First-principles data

the ordered Ga0.5Al0.5As(1 0 0) surface (C2, monoclinic) (film 8.1 angstroms in thickness) was studied in DFT-LDA, where its ionization potential equals 5.24 eV.